Calculated properties

gas-phase protolysis Mo((CH3)3CN)2(N(CH3)2)2 + N2H4 → Mo((CH3)3CN)2(N(CH3)2)(NH2NH) + HN(CH3)2 by ωB97X-D3(BJ) => internuclear separation of the reacting Mo–N bond in the first reactant 1.96 Å, BO_Mayer(Mo–N) of the reacting bond in reactant 1 0.81, Hirshfeld stockholder charge of the first reactant's molybdenum atom 0.76 e, d(H–N) of the reacting bond in the second reactant 1.02 Å, MBO of the reacting H–N bond in reactant 2 0.99